Relaxed structures from a DFT study of OH on S's site in free-standing monolayer SnS (puckered)

They can include metastable forms and reference structures, such as a clean host or a free molecule. Learned potentials proposed many of the starting structures, and made any amorphous part.

A slab (HOS49Sn50, charge -1), relaxed in HSE06:
101
Lattice="19.8228 0 0 0 22.1929 0 0 0 19" pbc="T T F"
Sn 0.007 4.442 7.797
Sn 3.997 4.425 7.93
Sn 15.839 4.424 7.928
Sn 0.006 8.877 7.894
Sn 3.995 8.866 7.905
Sn 7.969 8.856 7.911
Sn 11.869 8.855 7.91
Sn 15.841 8.865 7.904
Sn 0.006 13.331 7.933
Sn 3.981 13.315 7.925
Sn 7.943 13.285 7.918
Sn 11.895 13.285 7.917
Sn 15.855 13.313 7.925
Sn 7.919 4.348 8.003
Sn 11.916 4.348 8.002
Sn 3.992 17.711 8.005
Sn 7.946 17.725 7.997
Sn 11.89 17.726 7.997
Sn 15.843 17.711 8.002
Sn 0.005 17.754 8.032
Sn 3.925 22.097 8.046
Sn 15.91 22.098 8.044
Sn 7.91 22.159 8.065
Sn 11.925 22.16 8.064
S 1.982 2.745 8.253
S 17.855 2.744 8.251
S 1.989 7.138 8.27
S 5.977 7.14 8.295
S 9.918 7.091 8.316
S 13.859 7.137 8.294
S 17.846 7.137 8.27
S 9.919 11.529 8.283
S 13.888 11.55 8.284
S 1.994 11.577 8.282
S 5.948 11.551 8.284
S 17.842 11.577 8.282
S 6.006 15.944 8.311
S 13.831 15.946 8.311
S 1.99 15.978 8.344
S 17.846 15.977 8.343
S 5.916 2.638 8.391
S 9.917 2.63 8.402
S 13.919 2.638 8.389
S 9.918 15.983 8.351
S 5.937 20.404 8.428
S 9.917 20.441 8.419
S 13.897 20.405 8.425
S 2.018 20.32 8.467
S 17.818 20.321 8.468
Sn 0.005 22.137 8.574
S 0.006 4.914 10.338
S 3.98 4.952 10.441
S 15.857 4.95 10.439
S 3.964 9.34 10.421
S 7.94 9.35 10.424
S 11.897 9.348 10.423
S 15.872 9.339 10.42
S 0.006 9.364 10.408
S 7.949 13.713 10.434
S 11.889 13.715 10.434
S 3.985 13.761 10.445
S 15.851 13.761 10.444
S 3.793 0.478 10.525
S 16.04 0.479 10.523
S 7.927 4.902 10.497
S 11.907 4.901 10.496
S 0.006 13.756 10.453
S 4.054 18.02 10.52
S 15.784 18.023 10.515
S 7.947 18.183 10.525
S 11.891 18.184 10.523
S 7.892 0.459 10.574
S 11.941 0.459 10.573
S 0.005 18.097 10.574
O 0.008 21.318 10.655
Sn 1.725 2.358 10.757
Sn 18.11 2.359 10.755
Sn 9.918 6.631 10.838
Sn 2 6.665 10.784
Sn 5.965 6.673 10.819
Sn 13.871 6.671 10.818
Sn 17.835 6.665 10.784
Sn 1.99 11.095 10.796
Sn 5.961 11.079 10.803
Sn 9.919 11.098 10.808
Sn 13.875 11.077 10.803
Sn 17.845 11.095 10.795
Sn 5.95 15.516 10.835
Sn 13.887 15.517 10.835
Sn 5.801 2.148 10.911
Sn 14.034 2.149 10.91
Sn 9.917 2.163 10.926
Sn 9.919 15.428 10.856
Sn 1.999 15.501 10.858
Sn 17.836 15.502 10.857
Sn 5.911 19.844 10.926
Sn 13.928 19.847 10.923
Sn 9.919 19.929 10.922
Sn 1.942 19.904 10.989
Sn 17.891 19.903 10.991
H 0.008 22.115 11.203

A slab (HOS49Sn50, charge -1), relaxed in HSE06:
101
Lattice="19.8228 0 0 0 22.1929 0 0 0 19" pbc="T T F"
Sn 15.86 13.241 7.607
Sn 11.9 13.284 7.643
Sn 15.858 17.623 7.561
Sn 11.911 17.7 7.649
Sn 19.815 17.665 7.636
Sn 0.014 13.268 7.652
Sn 3.986 13.315 7.719
Sn 7.942 13.32 7.711
Sn 15.823 22.164 7.729
Sn 19.7 22.155 7.739
Sn 0.027 8.827 7.798
Sn 11.885 8.793 7.789
Sn 15.861 8.802 7.773
Sn 4.004 8.884 7.841
Sn 7.98 8.868 7.799
Sn 3.948 17.815 7.803
Sn 7.932 17.81 7.762
Sn 11.875 22.189 7.828
Sn 15.857 4.457 7.896
S 17.814 15.882 7.927
Sn 3.996 4.268 7.989
Sn 0.139 4.396 8.037
Sn 11.791 4.382 7.986
S 13.852 11.518 8.026
S 17.875 11.512 8.041
S 13.894 15.899 7.958
S 2.017 15.975 8.044
S 9.904 16.004 8.037
S 17.79 20.379 7.988
S 2.014 11.562 8.1
S 5.971 11.571 8.122
S 9.904 11.582 8.096
S 5.923 16.078 8.119
S 9.953 20.402 8.142
S 13.868 20.448 8.07
Sn 3.962 22.167 8.061
Sn 7.928 22.169 8.061
S 17.891 2.753 8.213
Sn 7.751 4.29 8.214
S 13.875 7.071 8.228
S 17.862 7.093 8.222
S 1.834 20.47 8.191
S 13.861 2.708 8.254
S 2.03 7.146 8.301
S 9.905 7.083 8.26
S 6.003 7.201 8.281
S 5.955 20.373 8.279
S 9.814 2.643 8.479
S 2.065 2.627 8.607
S 5.758 2.624 8.956
O 19.303 0.356 9.835
S 15.86 13.722 10.103
S 11.905 13.793 10.15
S 19.726 18.004 10.127
S 11.978 18.099 10.146
S 15.869 18.114 10.081
S 3.976 13.808 10.228
S 7.938 13.841 10.218
S 19.819 13.791 10.154
S 15.877 0.408 10.254
H 0.3 0.515 10.344
S 0.012 9.399 10.292
S 7.971 9.436 10.303
S 11.907 9.401 10.271
S 15.859 9.403 10.254
S 3.985 9.455 10.337
S 3.89 18.213 10.341
S 7.992 18.178 10.286
S 11.964 0.374 10.368
S 15.877 4.897 10.418
S 4.03 5.214 10.427
S 11.907 4.92 10.481
S 0.014 5.009 10.519
Sn 13.902 15.503 10.498
Sn 17.842 15.545 10.481
Sn 17.862 19.787 10.502
S 8.096 0.087 10.573
Sn 17.974 1.949 10.63
S 7.938 5.06 10.626
Sn 1.979 11.182 10.633
Sn 9.963 11.166 10.629
Sn 13.889 11.165 10.566
Sn 17.824 11.161 10.579
Sn 1.955 15.563 10.568
Sn 5.952 15.554 10.623
Sn 9.949 15.584 10.562
Sn 13.886 19.825 10.57
S 3.862 22.059 10.586
Sn 13.917 2.139 10.741
Sn 5.984 11.194 10.652
Sn 2.029 20.036 10.72
Sn 9.899 19.998 10.687
Sn 13.894 6.638 10.762
Sn 9.964 6.726 10.806
Sn 17.819 6.687 10.762
Sn 1.897 6.844 10.832
Sn 6.048 6.911 10.827
Sn 5.971 19.917 10.795
Sn 9.875 1.931 10.948
Sn 2.326 1.927 11.092
Sn 5.068 2.964 11.439

A slab (HOS49Sn50, charge -2, net moment 1 μB), relaxed in HSE06:
101
Lattice="19.8228 0 0 0 22.1929 0 0 0 19" pbc="T T F"
Sn 19.82 4.507 7.747
Sn 3.973 4.455 7.85
Sn 3.954 8.898 7.848
Sn 7.92 8.858 7.837
Sn 11.904 8.859 7.838
Sn 7.924 13.274 7.849
Sn 7.906 4.357 7.874
Sn 11.916 4.358 7.875
Sn 15.847 4.457 7.852
Sn -0.001 8.935 7.866
Sn 15.868 8.9 7.851
Sn 3.939 13.342 7.922
Sn 11.901 13.275 7.85
Sn 15.884 13.344 7.924
Sn 7.925 17.729 7.936
Sn 11.9 17.73 7.938
Sn -0.001 13.382 7.978
Sn 3.865 22.093 8.044
Sn 7.871 22.14 7.992
Sn 11.952 22.141 7.994
Sn 15.954 22.095 8.048
Sn 19.82 0.11 8.056
S 1.983 2.739 8.121
S 17.836 2.738 8.123
Sn 3.959 17.73 8.067
Sn 15.864 17.733 8.072
S 1.979 7.14 8.186
S 5.932 7.122 8.205
S 9.912 7.121 8.18
S 13.891 7.122 8.207
S 17.842 7.14 8.188
S 9.912 11.497 8.164
S 5.924 11.56 8.211
S 13.9 11.561 8.213
S 5.981 15.949 8.242
S 13.843 15.949 8.244
Sn -0.001 17.806 8.159
S 5.915 2.645 8.263
S 9.911 2.641 8.261
S 13.906 2.644 8.266
S 1.977 11.57 8.265
S 17.846 11.57 8.266
S 9.912 15.997 8.257
S 9.911 20.445 8.331
S 1.96 15.979 8.405
S 17.862 15.979 8.407
S 5.896 20.393 8.398
S 13.925 20.392 8.402
S 1.857 20.461 8.643
S 17.963 20.462 8.647
O -0.001 1.036 9.946
S -0.001 4.954 10.272
S 7.931 9.314 10.347
S 11.891 9.315 10.348
S 3.956 4.908 10.368
S 7.93 4.899 10.368
S 11.891 4.9 10.369
S 15.866 4.909 10.37
S 3.976 9.332 10.366
S 15.847 9.334 10.368
S 0 9.355 10.387
S 7.959 13.682 10.355
S 11.864 13.684 10.356
S 4.007 13.753 10.441
S 15.818 13.755 10.444
S 3.868 0.533 10.498
S 7.906 0.474 10.485
S 11.913 0.475 10.487
S 15.951 0.534 10.502
S 0.001 13.741 10.505
S 7.957 18.166 10.462
S 11.864 18.166 10.464
Sn 1.716 2.178 10.612
Sn 18.106 2.177 10.615
S 4.095 17.987 10.564
S 15.726 17.986 10.569
Sn 1.997 6.662 10.699
Sn 5.958 6.662 10.72
Sn 9.91 6.677 10.699
Sn 13.863 6.662 10.722
Sn 17.826 6.661 10.7
Sn 5.987 11.095 10.728
Sn 9.91 11.129 10.693
Sn 13.836 11.095 10.73
S 0.001 18.049 10.727
Sn 5.89 2.236 10.794
Sn 9.909 2.219 10.791
Sn 13.929 2.236 10.798
Sn 2.008 11.074 10.769
Sn 17.817 11.073 10.771
Sn 9.911 15.445 10.762
Sn 5.972 15.572 10.777
Sn 13.852 15.572 10.779
Sn 9.91 19.96 10.834
Sn 2.027 15.465 10.904
Sn 17.799 15.465 10.906
Sn 5.924 19.829 10.898
Sn 13.897 19.827 10.902
Sn 1.752 19.97 11.148
Sn 18.074 19.971 11.151
H 0.001 20.915 11.253

A slab (HOS49Sn50, charge -2, net moment 1 μB), relaxed in HSE06:
101
Lattice="19.8228 0 0 0 22.1929 0 0 0 19" pbc="T T F"
Sn 0.017 4.537 7.574
Sn 3.981 4.484 7.616
Sn 15.81 4.533 7.634
Sn 7.933 4.397 7.665
Sn 11.938 4.374 7.677
Sn -0.001 8.933 7.706
Sn 3.971 8.887 7.677
Sn 7.944 8.942 7.667
Sn 11.88 8.988 7.686
Sn 15.84 8.98 7.706
Sn 3.966 13.345 7.814
Sn 7.904 13.25 7.751
Sn 0.013 13.403 7.85
Sn 11.888 13.399 7.798
Sn 15.871 13.446 7.842
Sn 11.874 17.6 7.846
Sn 3.884 22.045 7.85
Sn 11.977 22.12 7.811
Sn 7.928 22.151 7.793
S 17.794 2.88 7.931
Sn 7.919 17.733 7.861
Sn 3.951 17.792 7.938
Sn 16.102 21.928 7.905
S 1.986 2.813 7.956
S 1.962 7.174 8.047
S 5.945 7.172 8.007
S 9.946 7.21 8.012
S 17.82 7.225 8.034
Sn 0.062 17.827 7.987
Sn 15.933 17.804 7.956
S 5.953 2.701 8.054
S 9.937 2.666 8.067
S 13.924 2.67 8.063
S 13.861 7.255 8.051
S 5.901 11.544 8.127
S 9.819 11.5 8.093
S 13.912 11.68 8.134
S 1.979 11.624 8.153
S 17.853 11.665 8.169
S 13.669 15.75 8.235
S 9.852 15.944 8.238
S 5.95 16.016 8.223
S 5.966 20.39 8.218
S 9.932 20.444 8.187
S 2.027 16.002 8.309
S 17.908 16.039 8.304
S 13.923 20.374 8.25
S 1.978 20.358 8.427
S 17.626 19.883 8.492
Sn 0.038 0.289 8.823
S 3.987 4.956 10.122
S 19.794 4.957 10.105
S 11.912 4.949 10.164
S 7.957 4.965 10.153
S 15.83 5.002 10.156
S 3.942 9.311 10.205
S 7.894 9.284 10.189
S 11.901 9.427 10.209
S 15.856 9.401 10.227
S 19.819 9.367 10.23
S 3.992 0.506 10.295
S 7.936 0.524 10.278
S 11.932 0.506 10.295
S 15.948 0.489 10.335
S 11.725 13.549 10.324
S 4.003 13.74 10.34
S 7.877 13.686 10.279
Sn 17.938 2.287 10.413
S 0.032 13.776 10.383
S 15.873 13.822 10.377
S 7.949 18.237 10.373
S 11.825 18.179 10.355
Sn 1.839 2.114 10.455
Sn 5.95 6.695 10.523
Sn 9.925 6.699 10.518
Sn 17.84 6.684 10.54
S 15.547 17.788 10.473
S 4.06 18.137 10.462
Sn 9.937 2.241 10.595
Sn 13.971 2.216 10.589
Sn 5.897 2.269 10.588
Sn 1.99 6.617 10.555
Sn 13.863 6.717 10.555
Sn 5.956 11.002 10.633
Sn 1.994 11.061 10.646
Sn 9.9 11.141 10.613
Sn 13.862 11.154 10.636
S 0.113 18.077 10.553
Sn 17.842 11.103 10.657
Sn 9.88 15.344 10.734
Sn 5.956 15.486 10.721
Sn 13.863 19.796 10.747
Sn 5.965 19.957 10.74
Sn 9.912 19.976 10.699
O 19.558 21.247 10.732
Sn 2.033 15.484 10.802
Sn 17.868 15.519 10.8
Sn 13.872 15.571 10.753
Sn 2.034 19.911 10.908
Sn 17.939 19.765 10.999
H 19.559 21.912 11.426

A slab (HOS49Sn50, charge +1), relaxed in rev-vdW-DF2:
101
Lattice="20.2639 0 0 0 21.2164 0 0 0 19" pbc="T T F"
Sn 20.26 4.376 7.918
Sn 4.059 0.041 8.008
Sn 8.106 0.04 8.048
Sn 0.023 0.15 7.975
Sn 4.084 4.327 7.992
Sn 8.103 4.283 8.031
Sn 12.128 4.299 8.036
Sn 16.166 4.327 7.998
Sn 0.001 8.576 8.016
Sn 4.061 8.559 8.03
Sn 16.203 8.565 8.041
Sn 12.152 0.042 8.057
Sn 16.207 0.081 8.054
Sn 8.093 8.538 8.075
Sn 12.153 8.534 8.091
Sn 4.064 12.787 8.076
Sn 8.121 12.788 8.118
Sn 12.158 12.79 8.116
Sn 16.198 12.793 8.087
Sn 20.261 12.776 8.06
Sn 4.05 17.017 8.088
Sn 8.112 17.037 8.106
Sn 16.223 17.039 8.115
Sn 20.257 17 8.056
Sn 12.164 17.054 8.12
S 2.012 2.544 8.276
S 18.258 2.518 8.277
S 6.075 2.494 8.396
S 10.125 2.485 8.439
S 14.162 2.519 8.415
S 6.069 6.73 8.439
S 14.212 6.704 8.436
S 2.038 6.768 8.38
S 18.221 6.77 8.385
S 2.031 10.984 8.442
S 18.227 10.986 8.445
S 1.974 19.507 8.428
S 6.066 19.466 8.448
S 10.12 6.753 8.451
S 6.102 10.999 8.473
S 10.157 10.972 8.489
S 14.161 10.99 8.483
S 2.026 15.221 8.461
S 6.061 15.241 8.503
S 18.222 15.21 8.472
S 10.139 15.251 8.513
S 14.228 15.276 8.519
S 10.13 19.457 8.468
S 14.201 19.479 8.471
S 18.313 19.582 8.49
O 0.136 0.779 10.113
S 0.002 4.661 10.498
S 4.005 0.415 10.565
S 8.082 0.377 10.618
S 12.151 0.378 10.627
S 16.209 0.467 10.613
S 16.304 4.533 10.598
S 3.999 4.568 10.579
S 8.084 4.603 10.606
S 12.141 4.634 10.614
S -0.002 8.849 10.594
S 4.054 8.853 10.608
S 16.211 8.855 10.62
S 0.001 13.083 10.636
S 20.256 17.306 10.629
S 8.098 8.845 10.655
S 12.188 8.801 10.675
S 4.052 13.088 10.653
S 8.121 13.102 10.696
S 12.168 13.125 10.694
S 16.206 13.084 10.665
S 4.005 17.391 10.677
S 8.081 17.378 10.678
S 12.177 17.385 10.693
S 16.277 17.423 10.705
H 0.013 0.047 10.751
Sn 1.942 2.202 10.82
Sn 18.142 2.38 10.837
Sn 6.04 2.188 10.975
Sn 10.102 2.171 11.011
Sn 14.146 2.204 10.996
Sn 2.021 6.44 10.951
Sn 6.048 6.379 11.002
Sn 10.093 6.408 11.022
Sn 14.133 6.43 10.994
Sn 18.264 6.461 10.955
Sn 2.03 10.647 11.012
Sn 6.065 10.646 11.041
Sn 14.202 10.648 11.049
Sn 18.237 10.652 11.016
Sn 2.016 14.874 11.035
Sn 18.249 14.873 11.043
Sn 2.042 19.095 10.974
Sn 18.245 19.108 11.023
Sn 6.09 19.205 11.026
Sn 10.124 19.165 11.049
Sn 14.165 19.221 11.045
Sn 10.127 10.615 11.053
Sn 6.09 14.869 11.066
Sn 10.14 14.924 11.079
Sn 14.185 14.882 11.082

A slab (HOS49Sn50, net moment 1 μB), relaxed in rev-vdW-DF2:
101
Lattice="20.2639 0 0 0 21.2164 0 0 0 19" pbc="T T F"
Sn 16.153 0.021 7.923
Sn 8.092 0.051 8.044
Sn 12.131 0.052 8.003
Sn 20.169 0.058 7.968
Sn 0.04 4.282 8.037
Sn 8.103 4.305 8.046
Sn 12.155 4.296 8.014
Sn 16.199 4.317 8.006
Sn 0.012 8.524 8.038
Sn 12.153 8.534 8.042
Sn 16.227 8.523 8.03
Sn 0.006 12.767 8.028
Sn 4.062 12.775 8.05
Sn 12.162 12.779 8.036
Sn 16.207 12.762 8.014
Sn 0.017 17.001 8.003
Sn 12.138 16.999 8.008
Sn 16.203 17 7.983
Sn 4.036 0.1 8.071
Sn 4.052 4.287 8.098
Sn 4.06 8.533 8.051
Sn 8.117 8.536 8.05
Sn 8.099 12.776 8.052
Sn 8.094 17.037 8.051
Sn 4.043 17.052 8.082
S 18.235 2.512 8.291
S 18.191 19.417 8.255
S 10.13 2.5 8.409
S 14.182 2.491 8.362
S 2.039 6.735 8.438
S 6.062 6.712 8.425
S 10.138 6.724 8.421
S 14.191 6.733 8.41
S 18.252 6.718 8.406
S 2.031 10.977 8.419
S 6.082 10.969 8.435
S 10.109 10.966 8.415
S 14.184 10.973 8.401
S 18.242 10.972 8.403
S 2.046 15.213 8.414
S 10.109 15.219 8.415
S 14.161 15.191 8.386
S 18.249 15.228 8.377
S 6.043 15.253 8.435
S 6.062 19.481 8.448
S 10.119 19.459 8.401
S 14.159 19.456 8.355
S 1.962 19.569 8.45
S 2.004 2.429 8.514
S 6.084 2.501 8.451
O 19.701 0.278 10.117
S 16.208 0.351 10.491
S 16.22 17.354 10.546
S 8.13 0.367 10.614
S 12.168 0.367 10.57
S 0.01 4.604 10.605
S 8.116 4.624 10.616
S 12.18 4.6 10.588
S 16.241 4.564 10.587
S 8.099 8.827 10.622
S 4.051 8.859 10.621
S 12.164 8.857 10.611
S 16.215 8.854 10.596
S 20.261 8.853 10.606
S 4.053 13.094 10.622
S 8.09 13.117 10.62
S 12.15 13.092 10.604
S 16.216 13.104 10.58
S 20.256 13.105 10.594
S 8.107 17.348 10.619
S 12.165 17.341 10.573
S 0.008 17.35 10.565
H 0.256 0.41 10.659
S 4.109 0.388 10.653
S 4.015 4.568 10.677
S 4.005 17.4 10.661
Sn 18.301 2.039 10.819
Sn 18.243 19.19 10.843
Sn 14.206 2.168 10.928
Sn 14.191 19.137 10.93
Sn 6.127 2.173 11.024
Sn 10.162 2.169 10.975
Sn 2.003 6.416 11.008
Sn 6.093 6.422 10.993
Sn 10.152 6.404 10.99
Sn 14.219 6.381 10.973
Sn 18.257 6.382 10.976
Sn 6.076 10.643 11.002
Sn 10.135 10.641 10.982
Sn 2.024 10.656 10.987
Sn 14.195 10.653 10.972
Sn 18.237 10.655 10.973
Sn 2.016 14.897 10.981
Sn 6.069 14.898 11
Sn 10.129 14.9 10.985
Sn 14.185 14.895 10.955
Sn 18.233 14.914 10.951
Sn 10.146 19.14 10.972
Sn 2.006 19.162 10.99
Sn 6.098 19.168 11.013
Sn 2.179 2.221 11.077

A slab (HOS49Sn50, charge -1), relaxed in rev-vdW-DF2:
101
Lattice="20.2639 0 0 0 21.2164 0 0 0 19" pbc="T T F"
Sn -0.001 4.338 7.74
Sn 8.095 4.239 7.916
Sn 12.169 4.239 7.916
Sn 4.092 4.298 7.855
Sn 16.171 4.298 7.855
Sn 4.077 8.546 7.851
Sn 8.123 8.528 7.864
Sn 12.14 8.528 7.864
Sn 16.185 8.547 7.852
Sn -0.001 8.571 7.854
Sn 0 12.824 7.945
Sn 4.056 12.798 7.909
Sn 8.111 12.776 7.876
Sn 12.152 12.776 7.877
Sn 16.207 12.798 7.91
Sn 8.076 0.029 7.992
Sn 12.188 0.028 7.992
Sn -0.001 0.142 8.026
Sn 4.05 17.011 8.037
Sn 8.107 17.037 7.958
Sn 12.156 17.036 7.958
Sn 16.213 17.011 8.038
Sn 3.98 21.184 8.031
Sn 16.283 21.183 8.032
S 2.053 2.56 8.117
S 18.21 2.56 8.117
Sn 0 17.076 8.087
S 6.087 6.74 8.242
S 10.132 6.712 8.229
S 14.176 6.74 8.243
S 2.036 6.768 8.196
S 18.227 6.768 8.196
S 10.131 10.942 8.214
S 6.076 10.99 8.24
S 14.187 10.991 8.241
S 6.055 2.442 8.291
S 14.208 2.442 8.292
S 10.132 2.453 8.3
S 2.026 10.996 8.261
S 18.237 10.996 8.261
S 6.097 15.203 8.273
S 10.131 15.246 8.296
S 14.166 15.203 8.273
S 10.132 19.458 8.344
S 2.012 15.219 8.392
S 18.251 15.22 8.393
S 6.046 19.44 8.376
S 14.217 19.44 8.376
S 1.897 19.503 8.631
S 18.366 19.502 8.632
O -0.001 0.992 9.976
S 0 4.67 10.31
S 4.041 4.616 10.423
S 16.221 4.616 10.423
S 0 8.862 10.421
S 4.061 8.856 10.417
S 8.11 8.852 10.421
S 12.153 8.853 10.421
S 16.202 8.856 10.417
S 8.129 13.056 10.43
S 12.134 13.056 10.43
S 8.089 0.374 10.545
S 12.174 0.373 10.545
S 8.102 4.617 10.463
S 12.162 4.617 10.463
S 0 13.061 10.519
S 4.078 13.069 10.476
S 16.185 13.069 10.477
S 8.103 17.336 10.529
S 12.16 17.336 10.53
S 3.972 0.395 10.554
S 16.291 0.395 10.554
S 4.14 17.188 10.584
S 16.123 17.187 10.584
Sn 1.751 2.12 10.66
Sn 18.512 2.121 10.66
S 0 17.162 10.694
Sn 2.041 6.425 10.76
Sn 6.066 6.409 10.809
Sn 10.132 6.417 10.803
Sn 14.197 6.409 10.809
Sn 18.222 6.425 10.76
Sn 2.031 10.647 10.82
Sn 18.232 10.647 10.82
Sn 6.098 10.656 10.808
Sn 10.131 10.684 10.792
Sn 14.165 10.657 10.808
Sn 5.989 2.162 10.869
Sn 10.132 2.153 10.876
Sn 14.274 2.162 10.87
Sn 2.054 14.843 10.945
Sn 10.131 14.833 10.852
Sn 18.209 14.843 10.945
Sn 6.05 14.945 10.856
Sn 14.213 14.945 10.857
Sn 6.028 19.076 10.936
Sn 10.131 19.141 10.904
Sn 14.235 19.076 10.936
Sn 1.782 19.124 11.182
Sn 18.483 19.125 11.183
H 0 20.038 11.26

A slab (HOS49Sn50, charge -2, net moment 1 μB), relaxed in r2SCAN+rVV10:
101
Lattice="19.7938 0 0 0 21.7673 0 0 0 19" pbc="T T F"
Sn 0.021 4.468 7.619
Sn 3.999 4.406 7.694
Sn 15.81 4.428 7.708
Sn 7.919 4.301 7.758
Sn 11.924 4.287 7.767
Sn 3.99 8.748 7.764
Sn 0.012 8.772 7.781
Sn 7.953 8.765 7.751
Sn 11.865 8.786 7.759
Sn 15.821 8.787 7.776
Sn 7.92 13.047 7.845
Sn 0.014 13.136 7.906
Sn 3.973 13.116 7.888
Sn 11.879 13.103 7.859
Sn 15.842 13.152 7.893
Sn 11.879 17.311 7.925
Sn 7.914 17.37 7.933
Sn 16 21.527 7.932
Sn 3.87 21.584 7.917
Sn 7.906 21.719 7.879
Sn 11.934 21.707 7.884
S 1.994 2.743 8.045
S 17.809 2.778 8.042
Sn 15.897 17.437 7.995
Sn 0.031 17.468 8.017
Sn 3.931 17.452 8.009
S 9.924 7.01 8.146
S 5.934 2.6 8.178
S 9.92 2.576 8.199
S 13.914 2.58 8.181
S 1.988 7.027 8.166
S 5.964 7.022 8.152
S 17.812 7.048 8.159
S 13.844 7.057 8.172
S 9.866 11.283 8.235
S 5.923 11.329 8.256
S 1.99 11.374 8.274
S 13.883 11.379 8.257
S 17.826 11.389 8.277
S 13.733 15.507 8.349
S 5.979 15.633 8.347
S 9.912 20.019 8.315
S 9.878 15.624 8.363
S 2.006 15.656 8.411
S 17.848 15.664 8.405
S 5.95 19.961 8.351
S 13.882 19.952 8.354
S 17.662 19.59 8.517
S 2.038 19.814 8.509
Sn 0.023 0.295 8.774
S 0.002 4.834 10.162
S 3.996 4.836 10.214
S 15.82 4.858 10.235
S 7.941 4.817 10.258
S 11.9 4.806 10.266
S 3.962 9.131 10.297
S 7.917 9.116 10.28
S 0.009 9.16 10.312
S 11.885 9.176 10.289
S 15.842 9.166 10.307
S 15.952 0.433 10.386
S 3.927 0.457 10.373
S 7.913 0.475 10.374
S 11.921 0.463 10.38
S 11.795 13.333 10.394
S 7.919 13.398 10.38
S 0.02 13.469 10.446
S 3.996 13.461 10.425
S 15.834 13.487 10.434
S 11.839 17.82 10.447
Sn 1.796 2.137 10.549
Sn 17.999 2.215 10.539
S 15.619 17.514 10.529
S 4.075 17.68 10.544
S 7.946 17.844 10.456
S 0.045 17.677 10.586
Sn 5.861 2.198 10.718
Sn 9.92 2.19 10.737
Sn 13.985 2.16 10.715
Sn 2.002 6.505 10.681
Sn 9.917 6.55 10.664
Sn 17.822 6.537 10.674
Sn 5.957 6.559 10.675
Sn 13.858 6.569 10.69
O 19.676 20.811 10.73
Sn 5.966 10.837 10.77
Sn 1.999 10.864 10.779
Sn 9.903 10.909 10.763
Sn 13.845 10.901 10.772
Sn 17.82 10.881 10.781
Sn 9.903 19.593 10.836
Sn 9.894 15.08 10.869
Sn 2.015 15.192 10.918
Sn 5.949 15.219 10.862
Sn 13.861 15.245 10.873
Sn 17.824 15.2 10.914
Sn 5.936 19.528 10.877
Sn 13.871 19.46 10.87
Sn 17.882 19.439 11.032
Sn 1.955 19.508 11.012
H 19.675 21.525 11.381

A slab (HOS49Sn50, charge -2, net moment 1 μB), relaxed in rev-vdW-DF2:
101
Lattice="20.2639 0 0 0 21.2164 0 0 0 19" pbc="T T F"
Sn -0.001 4.38 7.643
Sn 8.077 4.225 7.822
Sn 12.185 4.225 7.822
Sn 4.072 4.316 7.757
Sn 16.189 4.315 7.757
Sn -0.001 8.586 7.822
Sn 4.08 8.569 7.802
Sn 8.13 8.558 7.776
Sn 12.132 8.558 7.776
Sn 16.181 8.57 7.803
Sn 8.071 0.006 7.928
Sn 12.191 0.006 7.928
Sn -0.001 12.829 7.934
Sn 4.053 12.831 7.915
Sn 8.1 12.79 7.876
Sn 12.161 12.79 7.876
Sn 16.208 12.831 7.915
Sn 8.088 16.988 7.963
Sn 12.173 16.987 7.963
Sn 3.995 17.053 8.032
Sn 16.267 17.053 8.033
Sn 3.934 21.153 8.003
Sn 16.327 21.152 8.004
S 2.018 2.58 8.066
S 18.243 2.579 8.067
S 10.131 6.729 8.129
S 2.031 6.771 8.141
S 6.093 6.762 8.144
S 14.168 6.762 8.144
S 18.23 6.771 8.141
Sn -0.001 17.082 8.058
S 6.054 2.436 8.197
S 10.131 2.442 8.205
S 14.208 2.436 8.198
S 10.131 10.941 8.196
S 2.025 11.003 8.243
S 6.063 10.993 8.223
S 14.198 10.994 8.223
S 18.236 11.003 8.243
S 6.13 15.149 8.316
S 14.132 15.148 8.316
S 10.13 15.208 8.311
S 6.047 19.423 8.333
S 10.131 19.444 8.301
S 14.214 19.423 8.334
S 2.018 15.194 8.379
S 18.243 15.195 8.38
S 2.078 19.263 8.523
S 18.183 19.262 8.524
Sn -0.002 0.281 8.665
S -0.001 4.637 10.219
S 4.077 4.633 10.313
S 16.185 4.633 10.313
S 8.103 8.829 10.336
S 12.159 8.829 10.336
S 8.11 4.614 10.361
S 12.152 4.614 10.362
S -0.001 8.845 10.387
S 4.056 8.834 10.369
S 16.205 8.835 10.37
S 8.153 12.99 10.44
S 12.108 12.99 10.44
S 3.973 0.396 10.524
S 8.088 0.378 10.474
S 12.173 0.378 10.474
S 16.289 0.395 10.525
S -0.001 13.043 10.51
S 4.071 13.05 10.487
S 16.191 13.05 10.487
S 8.114 17.33 10.527
S 12.147 17.329 10.527
Sn 1.797 2.196 10.613
Sn 18.464 2.196 10.614
S 4.192 17.134 10.596
S 16.069 17.134 10.597
Sn 2.049 6.389 10.696
Sn 6.089 6.423 10.711
Sn 10.131 6.43 10.695
Sn 14.173 6.422 10.711
Sn 18.213 6.389 10.696
S -0.001 17.181 10.65
Sn 5.989 2.169 10.776
Sn 10.131 2.175 10.779
Sn 14.272 2.169 10.777
Sn 2.037 10.625 10.792
Sn 6.113 10.627 10.776
Sn 14.148 10.627 10.776
Sn 18.225 10.625 10.792
Sn 10.131 10.678 10.763
O -0.001 20.313 10.814
Sn 2.042 14.833 10.925
Sn 10.13 14.793 10.859
Sn 18.22 14.833 10.926
Sn 6.064 14.908 10.875
Sn 14.197 14.907 10.876
Sn 6.063 19.091 10.89
Sn 14.198 19.09 10.891
Sn 10.131 19.151 10.859
Sn 1.963 19.051 11.073
Sn 18.3 19.051 11.074
H -0.002 21.129 11.357
